Simulation summary

[r2SCAN+rVV10] Si(100)-p(2×2) (clean, buckled dimers), O atom (in CHO2; bonded to C, and to Si of the surface) of reacted HCOOH (split into CHO2 (on Si) and H (on Si)), coverage 0.85 per nm² (remark: other products may be lower): bond length d(O-C) = 1.33 Å, r(O_ads–Si_surf) = 1.72 Å, z − z(top heavy atom of the adsorbate-free surface) = 1.3 Å
[r2SCAN+rVV10] NH2/NH-terminated β-Si3N4(0001) with 6.0 NH2 nm⁻² and 6.0 NH nm⁻², O atom (in a molecule with no bond to the surface; bonded to C; accepting an H bond from N) of intact adsorbed acetic acid, coverage 0.67 per nm²: bond length d(O-C) = 1.22 Å, H···A hydrogen-bond length (accepted from N) = 2.17 Å, z − z(top heavy atom of the adsorbate-free surface) = 2.3 Å
[r2SCAN+rVV10] hydroxylated α-Al2O3(0001) surface with 15.3 bridging OH groups per nm², O atom (in a molecule with no bond to the surface; bonded to C; accepting 3 H bonds from O) of intact adsorbed hexafluoroacetylacetone (enol), coverage 0.73 per nm² (remark: at best metastable, as a reacted form is lower): bond length d(O-C) = 1.24 Å, shortest H···acceptor distance among hydrogen bonds accepted from O = 1.65 Å, z − z(top heavy atom of the adsorbate-free surface) = 2.7 Å
[r2SCAN+rVV10] O-covered Ir(111) (0.25 ML, fcc sites, 2×2), O atom (in C6H15O3Si; bonded to C and Si, and to Ir of the surface) of reacted Si(OEt)4 (split into C6H15O3Si (on Ir and O) and C2H5O (on Ir)), coverage 0.98 per nm² (remark: other products may be lower): bond length d(O-C) = 1.45 Å, bond length d(O-Si) = 1.70 Å, r(O_ads–Ir_surf) = 2.20 Å, z − z(top heavy atom of the adsorbate-free surface) = 1.0 Å
[r2SCAN+rVV10] Mo(110), with half a layer of O in threefold hollows (2×1), O atom (in C5MoO5; bonded to C; 3.4 Å above the adsorbate-free surface's top heavy atom) of reacted Mo(CO)6 (split into C5MoO5 (on Mo and O) and CO (on Mo)), coverage 0.89 per nm² (remark: other products may be lower): bond length d(O-C) = 1.14 Å
[r2SCAN+rVV10] CoSi2(111) (bare, Si-Co-Si termination), O atom (bonded to C and Si, and to Si of the surface; one of 3 alike) of intact adsorbed Si(OEt)4, coverage 0.91 per nm²: bond length d(O-C) = 1.47 Å, bond length d(O-Si) = 1.87 Å, r(O_ads–Si_surf) = 1.80 Å, z − z(top heavy atom of the adsorbate-free surface) = 1.7 Å
[r2SCAN+rVV10] amorphous SiO2 with 4.1 OH per nm², O atom (in a molecule with no bond to the surface; bonded to C; accepting 2 H bonds from O) of intact adsorbed hexafluoroacetylacetone (enol), coverage 0.69 per nm² (remark: one small patch, and a learned potential made the glass; the surface is metastable, as it has a lower form): bond length d(O-C) = 1.24 Å, shortest H···acceptor distance among hydrogen bonds accepted from O = 1.68 Å, z − z(top heavy atom of the adsorbate-free surface) = 0.1 Å
[PBEsol at r2SCAN's lattice] 4H-SiC (space group P63mc), Cl on C's site next to interstitial O, 4H polytype, charge +3, C1 symmetry (remark: the structure may be metastable in r2SCAN): O-C bond distance at the defect site = 1.423 Å
[r2SCAN+rVV10] bare C54-TiSi2(001), O atom (bonded to C, and to Ti of the surface; one of 2 alike) of intact adsorbed W(CO)6, coverage 0.64 per nm² (remark: the thin slab distorts; the surface is metastable, as it has a lower form; at best metastable, as a reacted form is lower): bond length d(O-C) = 1.40 Å, r(O_ads–Ti_surf) = 1.89 Å, z − z(top heavy atom of the adsorbate-free surface) = 1.8 Å
[r2SCAN+rVV10] adsorbate-free W (110) facet, O atom (bonded to C, and to 2 W of the surface) of intact adsorbed CO2, coverage 0.88 per nm² (remark: at best metastable, as a reacted form is lower): bond length d(O-C) = 1.39 Å, minimum adsorbate–substrate bond length d(O–W) = 2.11 Å, maximum O–W bond distance to the substrate = 2.26 Å, z − z(top heavy atom of the adsorbate-free surface) = 1.7 Å
[r2SCAN+rVV10] bare RuAl(110), O atom (in C5CrO5; bonded to C, and to Ru of the surface; one of 2 alike) of reacted Cr(CO)6 (split into C5CrO5 (on Al and Ru) and CO (on Al and Ru)), coverage 1.00 per nm² (remark: other products may be lower): bond length d(O-C) = 1.24 Å, r(O_ads–Ru_surf) = 2.13 Å, z − z(top heavy atom of the adsorbate-free surface) = 2.1 Å